{"formula": "Ta₂O₃Cl₃", "sg": "P4/mmm, no. 123", "case": "gap: G0W0, wavelength: 589, thickness: 500", "xc": "G₀W₀@r2SCAN", "calculated Eg (G0W0, target gap for shifting the spectrum) [eV]": 2.64, "calculated Eg (G0W0) [eV]": 2.64}
{"formula": "Zn₄SeS₃", "sg": "Amm2, no. 38", "xc": "ensemble Monte Carlo (on r2SCAN's valleys corrected by HSE06)", "(v_peak − vd(2E_peak))/v_peak for electrons [%]": 28, "maximum electron drift velocity [10⁷ cm/s]": 1.74, "field strength at which the electron drift velocity rises to 90% of its maximum [kV/cm]": 49, "electron drift mobility in the field direction from Monte Carlo simulation [cm2/V·s]": 450, "electric field at peak electron drift velocity [kV/cm]": 65, "average electron energy at 100 kV/cm [eV]": 0.730}
{"formula": "Na₄B₅C₅", "sg": "Cm, no. 8", "xc": "anisotropic Eliashberg theory in r2SCAN", "superconducting transition temperature from anisotropic Eliashberg theory with the r2SCAN functional [K]": 89.3}
{"formula": "In₁₁S₁₆", "sg": "R3̄m, no. 166", "xc": "r2SCAN", "crystallographic density Dx [g/cm3]": 4.57, "E_hull (compound itself excluded from the hull) [meV atom⁻¹]": -3, "DOS at the Fermi level [per eV per atom]": 0.04}